Simulation summary

With DFT (r2SCAN), we obtain for Fe diffusion via vacancies in Zr (space group P6₃/mmc) (occupying the Zr lattice site, associated with a missing Zr atom) a local magnetic moment on Fe in the transition state of 2.91 Bohr magnetons, a relaxation volume at the saddle point of -18.9 Å³ and a nearest iron-zirconium distance at the transition state of 2.64 angstrom.
With optB86b-vdW on r2SCAN geometries, we obtain for a Fe_Si center in Ti₅Si₃ (space group P6₃/mcm) a μ(Fe) of 0 Bohr magnetons.